| formula | system | method | remark | quadrupole coupling C_Q of ¹⁷O [MHz] | field-gradient asymmetry η |
|---|---|---|---|---|---|
| amorphous-phase InGaZnO4 | O atom (neighbours Ga at 2.00 Å (which has 4 O), Zn at 2.08 Å (4 O), In at 2.09 Å (4 O), Zn at 2.14 Å (4 O); 3.72 Å from the defect) at interstitial H (charge -1; as H on metal; nearest metals Zn at 1.6 Å, Ga at 1.9 Å, Zn at 2.7 Å, Zn at 3.0 Å and Zn at 3.6 Å) | r2SCAN meta-GGA | such values missed their lab check; a learned potential made the glass; usually not the lowest form at this charge | -2.81 | 0.69 |